{"compound": "methylated amorphous SiO2 (a model of SiOCH), with 2.8 Si-CH3 and 1.4 OH per nm²", "system": "diethyl disulfide adsorbed, 1.45 nm² cell", "method": "HSE06-D3(BJ)//r2SCAN+rVV10", "remark": "not checked against measurements; one patch of a glass that a learned potential made; the slab may have a lower form", "energy of molecular adsorption, with negative values meaning bound [eV]": -0.88}